r²SCAN+rVV10 gives the etch step (*Cl)3(*O)(*OH)ZrCl → the surface without it + ZrCl4(g) (ZrCl4 leaving; once the site has reacted with 4 HCl) on pristine monoclinic ZrO2(001) (1.07 nm² cell) (remark: the surface is metastable, as it has a lower form) a slab valence band maximum (VBM) including surface states, relative to vacuum, before reaction of -7.43 eV, a slab LUMO energy vs. vacuum before the reaction step of -3.91 eV, an E_HOMO of the reacted slab (E_vac = 0, any gas product removed) of -6.22 eV and a lowest unoccupied eigenvalue of the reacted slab, referenced to the vacuum level, with no gas-phase products present of -2.25 eV. r²SCAN+rVV10 predicts that the etch step (*Ge)Ge(OH)3 + H2O(g) + NH3(g) → *GeH + Ge(OH)4(g) + NH3(g) (H2O breaking the last Ge-Ge back bond, with NH3 as the proton's relay; once the site has reacted with 2 H2O) on H/Ge(111) at a coverage of one H on every top-layer Ge atom (1.25 nm² cell) (remark: its k-points omit Γ, so the gap may be too wide; may include the relief of strain in an etched pit) has an E_HOMO of the reacted slab (E_vac = 0, any gas product removed) of -4.71 eV and a lowest unoccupied eigenvalue of the reacted slab, referenced to the vacuum level, with no gas-phase products present of -3.15 eV. r²SCAN+rVV10 predicts that the etch step *AlF2 + *N + HF(g) + HF(g) → *AlF2-F + *N-H + HF(g), where F is shared with Al (HF splitting its H-F bond over AlF2 and N, with a second HF as the proton's relay) on AlN(0001) with F:Al(top) = 3:4 (1.00 nm² cell) (remark: one edge is a state of the slab's back; the polar slab has an unscreened field) has a slab valence band maximum (VBM) including surface states, relative to vacuum, before reaction of -8.38 eV and a slab LUMO energy vs. vacuum before the reaction step of -4.91 eV. r²SCAN+rVV10 predicts that the etch step (*Ge)(*Si)GeF2 + H(g) → (*Si)GeHF2 + *Ge• (H• breaking the Ge-Ge back bond; once the site has reacted with 1 F2) on fluorine-passivated Si0.5Ge0.5(100)-2×1 surface with a single F bonded to every dimer atom (at a site with one Ge that starts bonded to F at 1.72, F at 1.78, Si at 2.40 and Ge at 2.43 Å, whose 2.43 Å bond breaks, 1.22 nm² cell) (remark: its k-points omit Γ, so the gap may be too wide; one random arrangement of the alloy) has a slab valence band maximum (VBM) including surface states, relative to vacuum, before reaction of -7.05 eV and a slab LUMO energy vs. vacuum before the reaction step of -5.56 eV. r²SCAN+rVV10 predicts that the reaction PH2* + H* → PH* + H2(g) (elimination from an adsorbed fragment; the group's H leaves with the other site's H, and its P atom bonds to that site) at two bonded surface atoms (Ga-PH2 and P-H) on otherwise clean GaP(110) (1.25 nm² cell) (remark: its k-points omit Γ, so the gap may be too wide; the surface rearranged as it relaxed) has a highest occupied orbital energy E_HOMO of the unreacted slab (vacuum level at zero) of -5.78 eV and an energy of the slab's lowest unoccupied state relative to the vacuum level before reaction of -3.88 eV. r²SCAN+rVV10 gives the reaction O-Al(OiPr)2* + H2O → O-Al(OH)(OiPr)* + iPrOH (co-reactant's ligand exchange; following O-H* + Al(OiPr)3 → O-Al(OiPr)2* + iPrOH; the grafted Al is bonded to one O and one OH of the surface) on α-cristobalite SiO2(101) with 4.9 single silanols per nm² (1.63 nm² cell) a post-reaction HOMO level of the slab relative to E_vac (any gaseous by-product removed) of -7.20 eV, a lowest unoccupied eigenvalue of the final-state slab (E_vac = 0, any gas-phase product removed) of -1.74 eV and a net change over the step in the simulation cell's out-of-plane dipole (positive outwards, initial surface to final surface, any gas-phase product removed) of -0.39 e Å. r²SCAN+rVV10 gives the reaction N-Ga(NMe2)2* + NH3 → N-Ga(NH2)(NMe2)* + HNMe2 (co-reactant's ligand exchange; following N-H* + Ga(NMe2)3 → N-Ga(NMe2)2* + HNMe2; the grafted Ga is bonded to one NH and one NH2 of the surface) on GaN(10-10) surface with one NH2 bonded to each topmost Ga atom and one H to each topmost N atom (0.99 nm² cell) a highest occupied orbital energy E_HOMO of the unreacted slab (vacuum level at zero) of -4.46 eV, an energy of the slab's lowest unoccupied state relative to the vacuum level before reaction of -3.09 eV, a post-reaction HOMO level of the slab relative to E_vac (any gaseous by-product removed) of -4.84 eV and a lowest unoccupied eigenvalue of the final-state slab (E_vac = 0, any gas-phase product removed) of -2.54 eV. r²SCAN+rVV10 predicts that the reaction O-ZnMe* + H2O → O-Zn(OH)* + CH4 (co-reactant's ligand exchange; following O-H* + ZnMe2 → O-ZnMe* + CH4; the grafted Zn is bonded to two O of the surface) on a-InGaZnO4 (6.9 OH/nm²) (1.16 nm² cell) (remark: one patch of a glass that a learned potential made) has a post-reaction HOMO level of the slab relative to E_vac (any gaseous by-product removed) of -5.30 eV, a lowest unoccupied eigenvalue of the final-state slab (E_vac = 0, any gas-phase product removed) of -3.47 eV and a net change over the step in the simulation cell's out-of-plane dipole (positive outwards, initial surface to final surface, any gas-phase product removed) of 0.53 e Å. r²SCAN+rVV10 predicts that the etch step *Mg + *OH + HCl(g) + H2O(g) → *Mg-Cl + H2O(g) + H2O(g) (HCl turning OH into H2O, with H2O as the proton's relay) on hydroxylated MgO(111), with 13.1 bridging OH per nm² (0.91 nm² cell) has a slab valence band maximum (VBM) including surface states, relative to vacuum, before reaction of -3.82 eV, a slab LUMO energy vs. vacuum before the reaction step of -0.60 eV, an E_HOMO of the reacted slab (E_vac = 0, any gas product removed) of -4.76 eV and a lowest unoccupied eigenvalue of the reacted slab, referenced to the vacuum level, with no gas-phase products present of -1.48 eV. r²SCAN+rVV10 gives the etch step (*N)2(*NH)SiH + HCl(g) → (*N)2(*NH)SiCl + H2(g) (HCl replacing H) on β-Si3N4(0001) with 6.0 × 10¹⁴ Si-H and 6.0 × 10¹⁴ NH cm⁻² (1.50 nm² cell) an E_HOMO of the reacted slab (E_vac = 0, any gas product removed) of -5.35 eV, a lowest unoccupied eigenvalue of the reacted slab, referenced to the vacuum level, with no gas-phase products present of -0.79 eV and a change in perpendicular dipole moment per cell from the starting surface to the end of the step (positive towards the vacuum, any evolved gas removed) of -0.16 e Å. r²SCAN+rVV10 gives the reaction O-H* + O-SiH3* → (O)2SiH2* + H2 (later ligand exchange; following O-H* + SiH3(NiPr2) → O-SiH3* + HNiPr2; the grafted Si is bonded to one O of the surface) on dimerized silicon (100)-(2×1) whose dimers each carry one hydrogen atom and one OH group, the latter always on the same side of the row (1.18 nm² cell) (remark: its k-points omit Γ, so the gap may be too wide; may be largely strain) a post-reaction HOMO level of the slab relative to E_vac (any gaseous by-product removed) of -5.13 eV and a lowest unoccupied eigenvalue of the final-state slab (E_vac = 0, any gas-phase product removed) of -3.58 eV. r²SCAN+rVV10 gives the reaction Br* + H* → HBr(g) (recombinative desorption) at two neighbouring top atoms (C-Br and C-H) on otherwise H-covered diamond(111) (0.88 nm² cell) (remark: a structure isn't fully relaxed; its k-points omit Γ, so the gap may be too wide) a post-reaction HOMO level of the slab relative to E_vac (any gaseous by-product removed) of -3.98 eV and a lowest unoccupied eigenvalue of the final-state slab (E_vac = 0, any gas-phase product removed) of -1.88 eV. r²SCAN+rVV10 predicts that the reaction As(CH3)3(g) → As(CH3)2* + CH3* (dissociative adsorption; As(CH3)2 goes to the P atom and CH3 to the In atom) at two bonded surface atoms (bare In and bare P) on bare (110) face of InP (1.47 nm² cell) (remark: its k-points omit Γ, so the gap may be too wide) has a highest occupied orbital energy E_HOMO of the unreacted slab (vacuum level at zero) of -5.61 eV and an energy of the slab's lowest unoccupied state relative to the vacuum level before reaction of -3.66 eV. r²SCAN+rVV10 gives the etch step (*O)2Si(OH)2 + H2O(g) + H2O(g) → (*O)Si(OH)3 + *OH + H2O(g) (H2O breaking the Si-O back bond, with a second H2O as the proton's relay; once the site has reacted with 1 H2O) on amorphous Si2N2O with 1.7 NH2, 3.4 OH and 3.4 NH per nm² (at the Si that starts bonded to O at 1.61, O at 1.62, O at 1.64 and O at 1.65 Å, whose 1.65 Å bond breaks, 1.18 nm² cell) (remark: one patch of a glass that a learned potential made; one site of one small amorphous model; the reference surface relaxed to a lower form; the surface is metastable, as it has a lower form) a slab valence band maximum (VBM) including surface states, relative to vacuum, before reaction of -5.90 eV, a slab LUMO energy vs. vacuum before the reaction step of -1.49 eV, a difference in outward supercell dipole between the transition state and the starting surface (TS minus surface) of 0.19 e Å and a Hirshfeld partial charge on the reacting silicon in the transition state of 0.56 e. r²SCAN+rVV10 predicts that a neutral As atom on Si's site in clean Si(001)-2×1, strained by +1.5% in its plane (2.44 nm² cell) (remark: a carrier lies partly on the slab's underside; its k-points omit Γ, so the gap may be too wide; the reference's carrier lies at the surface, so it depends on that one's depth) has a highest occupied level of the slab (with As in the fourth atomic layer (between the dimer rows), relative to vacuum) of -5.01 eV, a lowest unoccupied level of the slab (with As in the fourth atomic layer (between the dimer rows), relative to vacuum) of -4.89 eV, a highest occupied level of the slab (with As in the fourth atomic layer (under a dimer row), relative to vacuum) of -5.04 eV and a lowest unoccupied level of the slab (with As in the fourth atomic layer (under a dimer row), relative to vacuum) of -4.85 eV.